Simulation summary

La2TmMg [P4/mmm]
functional: DFT-PBE
formation energy: 0.01 eV per atom